Simulation summary

We ran r2SCAN meta-GGA on K2SnAs2 (space group Ibam) and found that its hole effective mass (harmonic mean over directions) is 1.388 m_0. We ran GGA-PBEsol on ZrGa2F8 (space group C2/m) and found that its hole effective mass (harmonic mean over directions) is 1.525 m_0. When Na5NpO6 (space group C2/m) (+2.25% biaxial strain in the (100) plane) is calculated with r2SCAN+D3(BJ)+SOC (remark: doubtful), the hole effective mass (harmonic mean over directions) is 6.538 m_0. When K6GaBAs4 (space group C2) is calculated with GGA-PBEsol, the hole effective mass (harmonic mean over directions) is 1.209 m_0. We ran r2SCAN meta-GGA on SrGe2I6 (space group C2/m) ((001)-plane biaxial strain: +1%) (remark: doubtful) and found that its hole effective mass (harmonic mean over directions) is 0.876 m_0. We ran r2SCAN+rVV10 on CIN (space group P4/nmm) and found that its hole effective mass (harmonic mean over directions) is 1.482 m_0. When GaSeS (space group P1) is calculated with GGA-PBEsol, the hole effective mass (harmonic mean over directions) is 1.511 m_0, the polycrystalline shear modulus in the Voigt-Reuss-Hill approximation is 17.50 GPa, the aggregate Young's modulus Y (VRH) is 42.79 GPa, the ν_H is 0.222 and the v_L (polycrystal) is 3.343 km s⁻¹. We ran HSE06+D3 on GeH3Br (space group Cmc21) (remark: doubtful) and found that its hole effective mass (harmonic mean over directions) is 1.405 m_0. When C6H8N2O2S (space group P21/c) is calculated with HSE06+D3(BJ) (remark: doubtful), the hole effective mass (harmonic mean over directions) is 4.300 m_0. When ordered Ba0.5Sr0.5Tl2S2 (space group P2/m) is calculated with rVV10, the hole effective mass (harmonic mean over directions) is 0.373 m_0. We ran TASK on SiO2 (space group P6322) (-2.4% axial strain in the [11-20] direction) (remark: doubtful: the cells may differ in a second way, such as a distortion that only some of them made, so their differences needn't come from the stated change) and found that its hole effective mass (harmonic mean over directions) is 1.923 m_0. When InSeCl7 (space group P1) is calculated with SG4 (remark: doubtful), the hole effective mass (harmonic mean over directions) is 4.809 m_0. We ran AM05 on ordered Ge0.5Si2.5N4 (space group F-43m) and found that its hole effective mass (harmonic mean over directions) is 0.760 m_0. When β-Ge3N4 (space group P63/m) is calculated with GGA-PBEsol (remark: doubtful), the hole effective mass (harmonic mean over directions) is 5.128 m_0. We ran r2SCAN meta-GGA on Ag2HfS2Se (space group C2/m) (-2% axial strain in the [010] direction) and found that its hole effective mass (harmonic mean over directions) is 0.629 m_0, its energy relative to the unstrained structure is 1.982 meV per atom and its axial stress under uniaxial loading (tensile positive) is -1.380 GPa. We ran HSE06 hybrid DFT on YGaAl2N4 (space group C2/m) (remark: doubtful) and found that its hole effective mass (harmonic mean over directions) is 0.479 m_0.